DFT results

When gaseous GeF3(NH2) (name: aminotrifluorogermane) is calculated with ωB97M-V//ωB97X-D3(BJ), the ΔE_relax (cation, neutral geometry → cation geometry) is -0.92 eV.

We ran r²SCAN on r²SCAN+rVV10 geometries on reacted butanal (turned into C4H9O (with H from the slab, on Ru)) on H-covered Ru(0001) (θ = 1 ML, fcc sites) (adsorbed at an areal density of 0.99/nm²) (remark: other products may be lower) and found that its work function with the adsorbate present is 4.35 eV.

When H2O adsorbed on Al/Co-terminated CoAl(110) is calculated with detailed balance with unit sticking on r²SCAN+rVV10//rev-vdW-DF2 (remark: the same calculation in rev-vdW-DF2 missed its lab check on binding energies; the slab's lower magnetic state isn't used), the log10 k_des(200 °C) in s⁻¹ is 10.5, the log10 k_des(300 °C) in s⁻¹ is 11.2 and the log10 k_des(400 °C) in s⁻¹ is 11.6.

When an O atom (bonded to 2 In and 2 Zn; 2.65 Å from the defect) at an O vacancy holding one H (charge -1; as H on metal; the missing O was bonded to 1 In, 2 Ga and 1 Zn; nearest metals Ga at 2.0 Å, Zn at 2.0 Å, Ga at 2.2 Å, In at 2.4 Å and Zn at 3.3 Å) in amorphous form of InGaZnO4 is calculated with HSE06 on r²SCAN geometries (remark: such values missed their lab check; a learned potential made the glass; it may ionize in a larger cell; metals trap two of the electrons, and in HSE06 such forms are almost never as stable as charge +1), the ¹⁷O C_Q is -2.85 MHz.